* Cd3NaRbO4 (Cm): DFT (r2SCAN) theoretical band gap 0.9 eV
* Ca3PtIn5 (P-62m): DFT (r2SCAN) absorption of a small sphere in water (400 to 700 nm) 19 μm²/μm³, absorption of a small sphere in water (700 to 1350 nm) 4.0 μm²/μm³
* SnNi5La (P6_3/mmc): DFT (r2SCAN) bulk modulus 139 GPa
* VW2MnB4 (Pmm2): DFT (r2SCAN) nearest neighbours (B–B) 1.82 Å, nearest neighbours (Mn–B) 2.22 Å, nearest neighbours (V–B) 2.26 Å, nearest neighbours (W–B) 2.28 Å
* BeHgS2 (Cm): hybrid DFT (HSE06) theoretical least direct gap 2.07 eV, theoretical band gap with spin-orbit coupling 2.07 eV, theoretical least direct gap with spin-orbit coupling 2.07 eV
* CePbCs2Se4 (P2/m): r2SCAN+rVV10 electron mass (along b) 7.2 m_e
* IrNiCa2O6 (P2_1/c): r2SCAN+U elastic constant (C11) 230 GPa, elastic constant (C12) 121 GPa, elastic constant (C13) 105 GPa, elastic constant (C22) 244 GPa, elastic constant (C23) 110 GPa, elastic constant (C33) 257 GPa
* BaZnAs2 (I4/mmm): r2SCAN+rVV10 electrons per atom (filled shells, As 4p) 4.3, band centre from the Fermi level (filled shells, As 4p) -2.36 eV
* Co3Te2Se2 (C2/m): DFT (r2SCAN) largest spin moment within a sphere 1.73 μB
* PuAgNaCl6 (P-31c): r2SCAN+U net moment 0.4 μB per atom
* C5H9Br4FeN2 (P21): r2SCAN+rVV10 energy of formation -0.3 eV per atom
* dittmarite-type KNiPO4·H2O: r2SCAN+U shifted to the HSE06 gap refractive index at long wavelengths 1.63, electronic permittivity 2.66, refractive index at 589 nm 1.64, birefringence at long wavelengths 0.020, birefringence at 589 nm 0.021, Abbe number 64
* Zr2CoIrSb2 (Pm): DFT (r2SCAN) electrons per atom (filled shells, Sb 5s) 1.5, band centre from the valence band top (filled shells, Sb 5s) -10.06 eV, electrons per atom (filled shells, Sb 5p) 3.6, band centre from the valence band top (filled shells, Sb 5p) -3.47 eV
* DyTbNa2Te4 (P2/m): hybrid DFT (HSE06) (remark: 4f levels left out) theoretical least direct gap 1.75 eV, theoretical band gap with spin-orbit coupling 1.45 eV, theoretical least direct gap with spin-orbit coupling 1.45 eV
* Ag4F3 (Amm2): DFT (r2SCAN) interband ε2 (0.5 eV) 5.6, interband ε2 (0.75 eV) 2.5, interband ε2 (1 eV) 3.1, interband ε2 (1.25 eV) 1.7, interband ε2 (1.5 eV) 3.4, interband ε2 (2 eV) 3.3
* MnTi2 (I4/mmm): DFT (r2SCAN) log moment slope with log volume 5.10, hydrostatic bulk modulus 130 GPa
* Y3Fe2B2N3 (I4/mmm): DFT (r2SCAN) shear modulus 116 GPa, Young's modulus 283 GPa, Poisson ratio 0.22, density 6.02 g/cm³, hydrostatic bulk modulus 166 GPa, universal anisotropy index 0.43
* Y3NiPt2Sn3 (P-62m): DFT (r2SCAN) permittivity at 633 nm (ε1) 0.36, permittivity at 633 nm (ε2) 22
* Pt12RuMn3 (P4/mmm): DFT (r2SCAN) states at the Fermi level per eV per atom of its element (Mn 3d) 0.16, states at the Fermi level per eV per atom of its element (Ru 4d) 0.98, states at the Fermi level per eV per atom of its element (Pt 5d) 0.74
* TiZnSr2S5 (Cmc2_1): r2SCAN shifted to the HSE06 gap refractive index at long wavelengths 2.67, electronic permittivity 7.15, refractive index at 589 nm 3.25, birefringence at long wavelengths 0.270, birefringence at 589 nm 0.751, onset of direct absorption at 1 per μm 1.42 eV
* CdCu2SiTe2Se2 (Fmm2): GW (G0W0@r2SCAN) quasiparticle weight at valence top 0.72, quasiparticle weight at conduction bottom 0.76
* V9Mn2 (C2/m): DFT (r2SCAN) wavelength (dip in reflectance) 420 nm, reflectance (dip in reflectance) 56 %
* NbVAl6 (P4/mmm): DFT (r2SCAN) nearest neighbours (Al–Al) 2.68 Å, nearest neighbours (Nb–Al) 2.68 Å, nearest neighbours (V–Al) 2.68 Å
* NpBaLiTe3 (Cmcm): r2SCAN+rVV10 electron density of states mass 0.50 m_e, effective density of conduction states at 300 K 8.8e+18 per cm³, distance to the next conduction band of its spin 0.32 eV, hole mass 1.6 m_e, hole density of states mass 1.3 m_e, effective density of valence states at 300 K 3.7e+19 per cm³